Simulation summary

r²SCAN+U gives K3NpMo2O10 in P-1 an electrons per atom (filled shells, Mo 4d) of 3.4, a band centre from the valence band top (filled shells, Mo 4d) of -4.85 eV, an electrons per atom (filled shells, O 2p) of 4.7 and a band centre from the valence band top (filled shells, O 2p) of -3.13 eV.
r²SCAN predicts that Gd₂Cu₂O₂TeS in P4mm has an electrons per atom (filled shells, S 3p) of 4.9 and a band centre from the valence band top (filled shells, S 3p) of -4.47 eV.